Calculated properties

With DD-PBE0 on HSE06 geometries, we obtain for the Si_C-Mg_Si associate in 4H-SiC (4H polytype, charge +1, spin 1/2, on the hexagonal site of Si and the quasi-cubic site of C, about Cs symmetry, nucleus: C with 3 Si at 1.87 to 1.99 Å and 1 Mg at 2.14 Å, 2.33 Å from the atom with the most spin, mean of 2 alike) (remark: this charge is never the stable one) an isotropic ¹³C hyperfine coupling constant of 36.6 MHz, a ¹³C anisotropic hyperfine parameter b (A∥ = a + 2b) of 6.84 MHz and a spin-up minus spin-down electron count in the atom's Voronoi cell of 0.071 electrons.
With r2SCAN on HSE06 geometries, we obtain for the C_i-S_C associate in C (Fd-3m) (charge +1, spin 1/2, about C1 symmetry, nucleus: C with 3 C at 1.33 to 1.47 Å and 1 S at 1.73 Å, part of the defect, 1.33 Å from the atom with the most spin) (remark: in a test radical the isotropic part was over 25% off the all-electron value) an isotropic ¹³C hyperfine coupling constant of -24.7 MHz and a ¹³C anisotropic hyperfine parameter b (A∥ = a + 2b) of -2.57 MHz.